First-principles data

r2SCAN ΔSCF on r2SCAN+rVV10 geometries gives a surface Pt atom (bonded to 9 Pt, and to N of the adsorbate; 0.2 Å above the adsorbate-free surface's top heavy atom) beside reacted NF3 (split into FN (on Pt) and 2 × F (on Pt)) on bare Pt(111) (coverage 0.94 per nm²) (remark: its lab check passed, but had no case like this; other products may be lower) a Pt 4f7/2 core-level binding energy relative to EF (calibrated against one experimental peak) of 72.58 eV, a platinum 4f7/2 core-electron binding energy shift (ΔCEBE) from the same level in the substrate of 1.51 eV, an initial-state Pt 4f7/2 chemical shift referenced to the substrate signal of 1.12 eV and a final-state component of the Pt 4f7/2 CLS (referenced to the substrate line) of 0.39 eV.